Calculated properties

At the HSE level, the (100) surface of MgRuGa (space group Amm2) (10.5 Å film) (remark: doubtful: it includes the strain energy of another functional's geometry) shows a surface energy of 1.4 J/m2.

According to r²SCAN, a V_{Bi}[0] center in Mg-Zr-Bi compound MgZr6Bi2 (space group P31m) (27 atoms/cell) has a density of states within about 0.4 eV of the Fermi level of 0.903 states/eV per atom.

At the r²SCAN level, FeIr3 (space group P4/mmm) shows a density of states within about 0.4 eV of the Fermi level of 0.894 states/eV per atom and a largest spin moment on one atom of 3.089 μB.

According to DFT-LDA, the (010) facet of iridium bismuth selenide (IrBiSe) (space group P2_1/c) (film 9.5 angstroms in thickness) has a work function of 4.7 eV.

At the HSE level, chalcopyrite AgAlSe2 shows a bulk modulus of 57 GPa.

According to DFT-LDA, the Ba-Pt-Pd compound BaPt4Pd8 (space group C2/m) has a density of states within about 0.4 eV of the Fermi level of 1.268 states/eV per atom.

According to r²SCAN, BaAuZn2Ge (space group I4mm) has a lattice constant a of 4.447 Å and a lattice constant c of 11.14 Å.

At the r²SCAN level, the (100) facet of gadolinium copper silicide (GdCu2Si2) (space group I4/mmm) (film 7.9 angstroms in thickness) (remark: doubtful) shows a density of states within about 0.2 eV of the Fermi level of 0.455 states/eV per atom.

At the r²SCAN+rVV10 level, a Fe_{Cu} center in rhombohedral β-CuCNS (1 out of 8) shows a net spin moment of the cell of 3 μB and a largest spin moment on one atom of 2.451 μB.

At the r²SCAN+rVV10 level, a Pb_{Zr} center (site 3 of 3) in ZrNbCN (space group P3m1) (1 out of 12) shows a density of states within about 0.4 eV of the Fermi level of 0.273 states/eV per atom.

According to optB88-vdW, a V_{Zn}[0] center in Zn-Al compound ZnAl (space group P4/nmm) (Zn-rich limit, 32-atom supercell) (remark: doubtful: it includes the strain energy of another functional's geometry) has a formation energy of 0.4 eV.

At the DFT-LDA level, the (100) surface of AgCd2AlSe4 (space group I-42m) (6.0 Å film) (remark: doubtful: it includes the strain energy of another functional's geometry) shows a surface energy of 0.7 J/m2.